Simulation summary

Formula & Space group & Functional & ε$_{inf}$ & Frequency of the lowest-lying optic mode at the zone centre [1/cm] & ω$_{max}$(Γ) with LO–TO splitting [1/cm] \\
\hline
Cs2BiReO6 & C2/c & r²SCAN & 2.81 & 21 & 994 \\
CsLuO$_{2}$ & P6$_{3}$/mmc, no. 194 & HSE & 3.71 & 34 & 487 \\